Computed values

## orthorhombic Pd₂YSr [Amm2]
DFT-r2SCAN results
theoretical density: 6.55 g/cm³
E_compound − E_competing phases: 65 meV atom⁻¹
cohesive energy: 4.23 eV/atom
DOS at the Fermi level: 0.49 per eV per atom

## trigonal LaNaP₂S₆ [P3̄1c]
DFT-r2SCAN results
theoretical density: 2.63 g/cm³
E_compound − E_competing phases: 90 meV atom⁻¹
cohesive energy: 4.00 eV/atom

## Zn2BeO3 [Imm2]
r2SCAN+rVV10 results
theoretical density: 5.29 g/cm³
E_compound − E_competing phases: 60 meV atom⁻¹
cohesive energy: 4.69 eV/atom

## hexagonal Pb₂Rh₃La [P6/mmm]
DFT-r2SCAN results
theoretical density: 11.26 g/cm³
E_compound − E_competing phases: 108 meV atom⁻¹
cohesive energy: 4.69 eV/atom
DOS at the Fermi level: 0.40 per eV per atom

## monoclinic MoBi₇Sb₂₄S₄₈ [Cm]
r2SCAN+rVV10 results
theoretical density: 5.03 g/cm³
E_compound − E_competing phases: 48 meV atom⁻¹
cohesive energy: 3.31 eV/atom

## Sc3Co7B2 [P63/mmc]
DFT-r2SCAN results
theoretical density: 6.59 g/cm³
E_compound − E_competing phases: 37 meV atom⁻¹
cohesive energy: 5.13 eV/atom
DOS at the Fermi level: 0.57 per eV per atom

## orthorhombic RbAs [P2₁2₁2₁]
DFT-r2SCAN results
theoretical density: 3.81 g/cm³
E_compound − E_competing phases: -18 meV atom⁻¹
cohesive energy: 2.37 eV/atom

## orthorhombic lithium magnesium nitride
DFT-r2SCAN results
theoretical density: 2.43 g/cm³
E_compound − E_competing phases: -63 meV atom⁻¹
cohesive energy: 3.47 eV/atom
lab value: LiMgN (antifluorite type): density = 2.41 g/cm³

## scheelite-type lead molybdate
DFT-r2SCAN results
theoretical density: 6.79 g/cm³
E_compound − E_competing phases: -87 meV atom⁻¹
cohesive energy: 5.28 eV/atom
lab value: density = 6.95 g/cm³ (tetragonal 4/m, single crystal)

## tetragonal Mo₃W₄ [I4/mmm]
DFT-r2SCAN results
theoretical density: 15.35 g/cm³
E_compound − E_competing phases: 6 meV atom⁻¹
cohesive energy: 6.97 eV/atom
DOS at the Fermi level: 0.48 per eV per atom

## tetragonal CdAg₂SiTe₄ [I4̄]
r2SCAN+rVV10 results
theoretical density: 5.80 g/cm³
E_compound − E_competing phases: 6 meV atom⁻¹
cohesive energy: 3.00 eV/atom

## monoclinic HgXe₇I₈F₅₆ [C2/m]
r2SCAN+rVV10 results
theoretical density: 4.55 g/cm³
E_compound − E_competing phases: 6 meV atom⁻¹
cohesive energy: 2.29 eV/atom

## triclinic iron(II) molybdate (FeMoO₄) [P1̄]
r2SCAN+rVV10 results
theoretical density: 4.56 g/cm³
E_compound − E_competing phases: 57 meV atom⁻¹
cohesive energy: 5.63 eV/atom
lab value: FeMoO4 (β (MnMoO4 type, monoclinic), C2/m): density = 4.368 g/cm³ (X-ray density)

## tetragonal magnesium indium telluride (MgIn₂Te₄) [I4̄]
DFT-r2SCAN results
theoretical density: 5.01 g/cm³
E_compound − E_competing phases: -11 meV atom⁻¹
cohesive energy: 2.87 eV/atom
lab value: MgIn2Te4 (β-Cu2HgI4 type, I-42m): density = 5.39 g/cm³

## cubic rubidium (Rb) [Fm3̄m]
r2SCAN+rVV10 results
theoretical density: 1.54 g/cm³
cohesive energy: 0.83 eV/atom
DOS at the Fermi level: 0.832 per eV per atom
lab value: Rb (bcc, Im-3m): cohesive energy = 80.9 kJ/mol; Rb (body-centered cubic, Im-3m): density = 1.532 g/cm³

## orthorhombic Ag₂GeS₃ [Cmc2₁]
r2SCAN+rVV10 results
theoretical density: 4.85 g/cm³
E_compound − E_competing phases: 13 meV atom⁻¹
cohesive energy: 3.55 eV/atom
lab value: density = 4.828 g/cm³ (orthorhombic, calculated from lattice parameters, X-ray)